{"compound": "Sc4AsO4", "space_group": "I4/m", "method": "MACE-MPA-0 (machine-learned potential)", "elastic constant C44 [GPa]": 72.85, "Poisson's ratio (Hill average)": 0.273, "longitudinal speed of sound in a polycrystal [km/s]": 7.177, "transverse speed of sound in a polycrystal [km/s]": 4.012, "elastic Debye temperature [K]": 558.4}
{"compound": "TiAuZn2", "space_group": "P4/mmm", "method": "GGA-PBEsol", "energy of formation [eV/atom]": -0.3}